DFT results

Compound, Space group, Case, Method, Result
hexagonal rhenium diboride (10-10) surface, -, 5.0 Å thick film, MACE-MPA-0 (machine-learned potential), surface energy 2.50 J m-2
Li2MnV3O8, "R3, No. 146", -, GGA-PBE, unit cell dimension a 5.795 Å; lattice parameter c 14.81 Å